First-principles data

When the gas-phase reaction Sb(OMe)3 → SbH(OMe)2 + HCHO is calculated with PBE0-D3(BJ), the magnitude of the imaginary frequency at the transition state is 493 cm-1, the transition-state C-H bond length (bond being broken) is 1.470 Å, the transition-state Sb-O bond length (bond being broken) is 2.433 Å and the d<sub>TS</sub>(Sb-H), forming bond is 1.883 Å. We ran scalar-relativistic MP2 on a pair of neutral Sr and Cd atoms in vacuum (head-on impact, CM-frame energies, lowest electronic state obtained) (remark: not checked against measurements; less sure, as one determinant describes the pair poorly) and found that its r<sub>min</sub> at 30 eV is 1.508 Å.